Computed values

- nickel metavanadate (space group C2/c): DFT-r2SCAN largest atomic spin magnetic moment 1.654 μ_B
- VSiO₃ (space group C2/c), (001) facet, 9.9 Å thick film: optPBE-vdW (remark: not the ground state) largest atomic spin magnetic moment 2.559 μ_B
- Na2Cu3Ge4O12 (space group P-1): r2SCAN+D3(BJ) (remark: not the ground state) largest atomic spin magnetic moment 0.692 μ_B
- LiMnF4 (space group P21/c), (010) surface, 4.6 Å film: LDA+U largest atomic spin magnetic moment 3.745 μ_B